Crystal & Symmetry & Case & Theory & Result \\
\hline
GaPtCa$_{2}$ & R3m & - & r2SCAN+rVV10 & reflectance (450 nm) 40 %; reflectance (550 nm) 55 %; reflectance (633 nm) 65 %; reflectance (650 nm) 67 % \\
RbSn2VF8 & P-1 & 119Sn Mössbauer spectrum & r2SCAN+rVV10 & isomer shift against CaSnO3 or SnO2 (Sn) 3.55 mm/s; quadrupole splitting (Sn) 1.50 mm/s; field gradient Vzz (Sn) -18.0 ×10²¹ V/m²; field gradient's asymmetry (Sn) 0.22 \\
CrSrAsO$_{6}$ & P312 & - & r2SCAN+U & shear modulus 48.6 GPa; Young's modulus 128 GPa; Poisson ratio 0.32; density 4.57 g/cm³; hydrostatic bulk modulus 105 GPa; universal anisotropy index 2.1 \\
Ga$_{2}$AgMg & P4/mmm & - & r²SCAN & states at the Fermi level per eV per atom of its element (Ag 4d) 0.064; states at the Fermi level per eV per atom of its element (Ga 4s) 0.098; states at the Fermi level per eV per atom of its element (Ga 4p) 0.37 \\
C12H28N12O2 & P-1 & - & HSE06 & computed least direct gap 3.61 eV; computed band gap with spin-orbit coupling 3.58 eV \\
ZrSrSi$_{2}$O$_{7}$ & P2$_{1}$/c & - & r²SCAN & quadrupole coupling size (Zr) 11.0 MHz; highest NQR line (Zr) 3.25 MHz \\
Re$_{2}$CdBa$_{3}$O$_{9}$ & P$\bar{3}$m1 & - & r²SCAN & electron effective mass 1.70 m_e \\
Nb3VW4 & P4/mmm & - & r²SCAN & interband ε2 (3 eV) 19; interband ε2 (5 eV) 24 \\
orthorhombic tin selenide & Pnma & - & r2SCAN+rVV10 & hole density of states mass 1.1 m_e; effective density of valence states at 300 K 2.7e+19 per cm³; distance to the next valence band 0.00 eV \\
MgFeGe4 & I4/mcm & - & r²SCAN & nearest neighbours (Fe–Ge) 2.54 Å; nearest neighbours (Mg–Fe) 2.69 Å \\
ThSrRb$_{2}$S$_{4}$ & P2/m & - & r2SCAN+rVV10 shifted to the HSE06 gap & refractive index at long wavelengths 2.08; electronic permittivity 4.32; refractive index at 589 nm 2.17; birefringence at long wavelengths 0.094; birefringence at 589 nm 0.114; Abbe number 16 \\
TlHgIrF6 & P-31c & - & r²SCAN & energy above hull 44 meV/atom; cohesive energy 3.33 eV/atom; density 7.09 g/cm³; formation energy with spin-orbit coupling -1.657 eV/atom \\